Computed values

formula  symmetry  case  method  density of states within about 0.2 eV of the Fermi level [states/eV per atom]
Si3CGe2  P3m1  (11-20) surface, 5.5 Å film  DFT (PBEsol)  0.422